{"compound": "CuCd2InSe4", "space_group": "I-42m", "method": "DD-r2SCANH with spin-orbit coupling", "excess of the least direct gap over the band gap by DD-r2SCANH [eV]": 0.00}
{"compound": "Sr3Al2O6", "space_group": "I4/mmm", "method": "DD-r2SCANH with spin-orbit coupling", "excess of the least direct gap over the band gap by DD-r2SCANH [eV]": 0.16}
{"compound": "Ba2Zr7O16", "space_group": "R-3", "method": "DD-r2SCANH with spin-orbit coupling", "excess of the least direct gap over the band gap by DD-r2SCANH [eV]": 0.23}
{"compound": "siliceous ferrierite (SiO2)", "space_group": "Immm", "method": "DD-r2SCANH", "excess of the least direct gap over the band gap by DD-r2SCANH [eV]": 0.00}
{"compound": "Sb4Te2SeS3", "space_group": "Pmc21", "method": "DD-r2SCANH with spin-orbit coupling", "excess of the least direct gap over the band gap by DD-r2SCANH [eV]": 0.03}
{"compound": "TeF4", "space_group": "P212121", "method": "DD-r2SCANH with spin-orbit coupling", "excess of the least direct gap over the band gap by DD-r2SCANH [eV]": 0.02}
{"compound": "YCuW2O8", "space_group": "P2/c", "method": "DD-r2SCANH with spin-orbit coupling", "excess of the least direct gap over the band gap by DD-r2SCANH [eV]": 0.16}
{"compound": "Cu2ZrSeS2", "space_group": "C2/m", "method": "DD-r2SCANH with spin-orbit coupling", "excess of the least direct gap over the band gap by DD-r2SCANH [eV]": 0.29}
{"compound": "MgZnTeSe", "space_group": "R3m", "method": "DD-r2SCANH with spin-orbit coupling", "excess of the least direct gap over the band gap by DD-r2SCANH [eV]": 0.00}
{"compound": "InSiTe3", "space_group": "P-31m", "method": "DD-r2SCANH with spin-orbit coupling", "excess of the least direct gap over the band gap by DD-r2SCANH [eV]": 0.37}
{"compound": "Ga2MoO6", "space_group": "P42/mnm", "method": "DD-r2SCANH with spin-orbit coupling", "excess of the least direct gap over the band gap by DD-r2SCANH [eV]": 0.00}
{"compound": "CuBe2GaTe4", "space_group": "I-4", "method": "DD-r2SCANH with spin-orbit coupling", "excess of the least direct gap over the band gap by DD-r2SCANH [eV]": 0.24}